DFT results

## wurtzite zinc monoxide in P6$_3$mc, hexagonal, sodium–gallium complex (Na$_{Zn}$–Ga$_{Zn}$), charge 0, C1 symmetry, local vibrational mode: the highest of 3 found about its light atoms, mostly of atoms other than the defect's Na
r²SCAN results
remark: its lab check passed, but had no case like this; the defect has a further local mode, which wasn't calculated
¹⁶O → ¹⁸O isotope shift of the harmonic frequency for an O atom 2.21 Å from the defect Na atom: -28.6 1/cm

## an O vacancy near the interface of HfO2/SiO2 on Si(001) (model 2), 0.1 Å into the amorphous SiO2 from interface 3, the second interface of SiO2 with HfO2, at a site bonded to 1 Hf + 1 Si, Fermi level at the VBM of Si, against O2 molecules
HSE06 results
remark: one site in one model; not checked against measurements
E^f (q = 0): 5.72 eV